{"formula": "Na2InGaF6", "sg": "R3", "xc": "r2SCAN", "mean atomic volume [Å3/atom]": 15}
{"formula": "C7H14ClNO2", "sg": "P21/m", "xc": "r2SCAN+rVV10", "mean atomic volume [Å3/atom]": 8}
{"formula": "ScNiSb", "sg": "P63/mmc", "xc": "r2SCAN", "mean atomic volume [Å3/atom]": 19}
{"formula": "Ba8RhIn2", "sg": "C2/m", "xc": "r2SCAN", "mean atomic volume [Å3/atom]": 43}
{"formula": "Gd2CdS4", "sg": "Fd-3m", "xc": "r2SCAN+rVV10", "mean atomic volume [Å3/atom]": 26}
{"formula": "Y12MgCu6", "sg": "Im-3", "xc": "r2SCAN", "mean atomic volume [Å3/atom]": 26}
{"formula": "Sm(BH4)3", "sg": "Fm-3c", "xc": "r2SCAN", "mean atomic volume [Å3/atom]": 11}
{"formula": "CoSc2IO8", "sg": "Cmmm", "xc": "r2SCAN", "mean atomic volume [Å3/atom]": 11}